Calculated properties

When AlMg3Y4 (R-3m, no. 166) is calculated with r2SCAN meta-GGA, the absorptive part of the interband relative permittivity at 0.5 eV is 35, the absorptive part of the interband relative permittivity at 0.75 eV is 19, the absorptive part of the interband relative permittivity at 1 eV is 19, the absorptive part of the interband relative permittivity at 1.25 eV is 22, the absorptive part of the interband relative permittivity at 1.5 eV is 24 and the absorptive part of the interband relative permittivity at 2 eV is 18. We ran r2SCAN meta-GGA on Y3Ir2 (P-3m1) and found that its formation energy per atom is -0.83 eV/atom. When SnCuPdNi (F-43m, no. 216) is calculated with r2SCAN meta-GGA, the number of 5s electrons per tin atom in filled states is 1.4, the occupied Sn 5s band center relative to the Fermi level is -8.60 eV, the number of 5p electrons per tin atom in filled states is 3.0 and the occupied Sn 5p band center relative to the Fermi level is -4.19 eV. We ran r2SCAN meta-GGA on AlPtLaGe2 (I4mm, no. 107) and found that its absorptive part of the interband relative permittivity at 0.5 eV is 46, its absorptive part of the interband relative permittivity at 0.75 eV is 22, its absorptive part of the interband relative permittivity at 1 eV is 13, its absorptive part of the interband relative permittivity at 1.25 eV is 20, its absorptive part of the interband relative permittivity at 1.5 eV is 33 and its absorptive part of the interband relative permittivity at 2 eV is 21. When Sc6C2Bi3 (I4/mmm, no. 139) is calculated with r2SCAN meta-GGA, the DOS at EF is 0.37 per eV per atom. When ThAg2Br6 (Pnnm, no. 58) is calculated with r²SCAN+rVV10, the formation energy per atom is -1.26 eV/atom. When ScCu2O4 (C2/c, no. 15) is calculated with r2SCAN meta-GGA, the K/μ is 2.42, the longitudinal sound velocity is 7.14 km s⁻¹, the shear-wave speed cs is 3.68 km s⁻¹, the vm is 4.12 km s⁻¹, the θD is 573 K and the minimum lattice thermal conductivity is 1.8 W m⁻¹ K⁻¹. We ran r2SCAN meta-GGA on Au5Mg6As (Immm, no. 71) and found that its number of 5d electrons per gold atom in filled states is 9.8, its occupied Au 5d band center relative to the Fermi level is -5.09 eV, its number of 4s electrons per arsenic atom in filled states is 1.9, its occupied As 4s band center relative to the Fermi level is -11.23 eV, its number of 4p electrons per arsenic atom in filled states is 4.6 and its occupied As 4p band center relative to the Fermi level is -3.46 eV.